We ran r2SCAN+U on Ca3FeRhO6 (R-3c) and found that its √⟨u_c²⟩ of O at 298 K is 0.081 angstrom and its rms vibrational amplitude of oxygen in a direction perpendicular to c at 298 K is 0.087 angstrom. When Co$_3$(BO$_3$)$_2$ (#18) is calculated with r2SCAN+U, the u$_{rms}$(O) along a at 298 K is 0.070 angstrom, the rms vibrational amplitude of O in the b direction at 298 K is 0.084 angstrom and the √⟨u_c²⟩ of O at 298 K is 0.075 angstrom. We ran r2SCAN+rVV10 on Ba3LaInSe6 (R-3c) and found that its √⟨u_c²⟩ of Ba at 298 K is 0.106 angstrom, its rms vibrational amplitude of barium in a direction perpendicular to c at 298 K is 0.106 angstrom, its √⟨u_c²⟩ of La at 298 K is 0.085 angstrom, its rms vibrational amplitude of lanthanum in a direction perpendicular to c at 298 K is 0.102 angstrom, its √⟨u_c²⟩ of In at 298 K is 0.087 angstrom and its rms vibrational amplitude of indium in a direction perpendicular to c at 298 K is 0.102 angstrom. When orthorhombic CsAgCl$_2$ is calculated with r2SCAN+rVV10, the u$_{rms}$(Cs) along a at 298 K is 0.150 angstrom, the rms vibrational amplitude of Cs in the b direction at 298 K is 0.168 angstrom, the √⟨u_c²⟩ of Cs at 298 K is 0.167 angstrom, the u$_{rms}$(Ag) along a at 298 K is 0.204 angstrom, the rms vibrational amplitude of Ag in the b direction at 298 K is 0.158 angstrom and the √⟨u_c²⟩ of Ag at 298 K is 0.182 angstrom. When Sr$_8$Fe$_2$Ru$_2$O$_{13}$ (#12) is calculated with r2SCAN+U, the u$_{rms}$(Sr) along a at 298 K is 0.081 angstrom, the rms vibrational amplitude of Sr in the b direction at 298 K is 0.071 angstrom, the √⟨u_c²⟩ of Sr at 298 K is 0.084 angstrom, the u$_{rms}$(Fe) along a at 298 K is 0.069 angstrom, the rms vibrational amplitude of Fe in the b direction at 298 K is 0.068 angstrom and the √⟨u_c²⟩ of Fe at 298 K is 0.064 angstrom. We ran r2SCAN on hexagonal elpasolite Cs$_2$NaGaF$_6$ and found that its √⟨u_c²⟩ of Cs at 298 K is 0.131 angstrom, its rms vibrational amplitude of cesium in a direction perpendicular to c at 298 K is 0.120 angstrom, its √⟨u_c²⟩ of Na at 298 K is 0.108 angstrom, its rms vibrational amplitude of sodium in a direction perpendicular to c at 298 K is 0.117 angstrom, its √⟨u_c²⟩ of Ga at 298 K is 0.091 angstrom and its rms vibrational amplitude of gallium in a direction perpendicular to c at 298 K is 0.094 angstrom. When hexagonal ZnS is calculated with r2SCAN, the √⟨u_c²⟩ of Zn at 298 K is 0.102 angstrom, the rms vibrational amplitude of zinc in a direction perpendicular to c at 298 K is 0.102 angstrom, the √⟨u_c²⟩ of S at 298 K is 0.088 angstrom and the rms vibrational amplitude of sulfur in a direction perpendicular to c at 298 K is 0.090 angstrom. When Co2DyGe2 (I4/mmm, #139) is calculated with r2SCAN, the √⟨u_c²⟩ of Dy at 298 K is 0.089 angstrom, the rms vibrational amplitude of dysprosium in a direction perpendicular to c at 298 K is 0.071 angstrom, the √⟨u_c²⟩ of Co at 298 K is 0.076 angstrom, the rms vibrational amplitude of cobalt in a direction perpendicular to c at 298 K is 0.070 angstrom, the √⟨u_c²⟩ of Ge at 298 K is 0.072 angstrom and the rms vibrational amplitude of germanium in a direction perpendicular to c at 298 K is 0.069 angstrom. When triclinic NiV$_2$O$_6$ is calculated with r2SCAN+U, the u$_{rms}$(Ni) along a at 298 K is 0.074 angstrom, the rms vibrational amplitude of Ni in the b direction at 298 K is 0.072 angstrom, the √⟨u_c²⟩ of Ni at 298 K is 0.065 angstrom, the u$_{rms}$(V) along a at 298 K is 0.068 angstrom, the rms vibrational amplitude of V in the b direction at 298 K is 0.063 angstrom and the √⟨u_c²⟩ of V at 298 K is 0.066 angstrom. We ran r2SCAN on Ir6Sn5B2 (P-62m) and found that its √⟨u_c²⟩ of Ir at 298 K is 0.058 angstrom, its rms vibrational amplitude of iridium in a direction perpendicular to c at 298 K is 0.067 angstrom, its √⟨u_c²⟩ of Sn at 298 K is 0.077 angstrom, its rms vibrational amplitude of tin in a direction perpendicular to c at 298 K is 0.066 angstrom, its √⟨u_c²⟩ of B at 298 K is 0.069 angstrom and its rms vibrational amplitude of boron in a direction perpendicular to c at 298 K is 0.075 angstrom. When Ba2GeO4 (Pnma) is calculated with r2SCAN, the u$_{rms}$(O) along a at 298 K is 0.124 angstrom, the rms vibrational amplitude of O in the b direction at 298 K is 0.114 angstrom and the √⟨u_c²⟩ of O at 298 K is 0.110 angstrom. We ran r2SCAN on Mn$_2$C (#58) and found that its u$_{rms}$(Mn) along a at 298 K is 0.070 angstrom, its rms vibrational amplitude of Mn in the b direction at 298 K is 0.070 angstrom, its √⟨u_c²⟩ of Mn at 298 K is 0.059 angstrom, its u$_{rms}$(C) along a at 298 K is 0.069 angstrom, its rms vibrational amplitude of C in the b direction at 298 K is 0.070 angstrom and its √⟨u_c²⟩ of C at 298 K is 0.062 angstrom.